Computed values

| Formula | Space group | System | Functional | Remark | Change in the relaxed work of separation per Si atom (its segregation energy from the crystal to the new surface, negative if it embrittles) [eV] | Relative change in the relaxed work of separation (from the pure crystal's) [%] | Relaxed work of separation (both faces together) [J/m²] |
|---|---|---|---|---|---|---|---|
| MoSi2 | I4/mmm | decohesion at a (001) layer of silicon atoms substituting for molybdenum, C11b-type, 2.44 Si atoms/nm², i.e. 1 per 4 in-plane primitive cells, neutral supercell, 1.33 Å gap between cut planes, Si on both fracture surfaces | RPBE on rescaled r2SCAN geometries | not checked against measurements | -2.65 | -23.4 | 3.33 |